{"compound": "monoclinic SiGe₅N₈", "space_group": "Pm, no. 6", "system": "(001) plane strained biaxially by +3%", "method": "r2SCAN", "unit cell dimension a [Å]": 8.201, "b [Å]": 3.145, "c-axis lattice parameter [Å]": 7.896, "ρ [g/cm³]": 4.795, "mean nearest-neighbour (NN) spacing [Å]": 1.821, "minimum first-shell coordination distance d_min of Si [Å]": 1.736}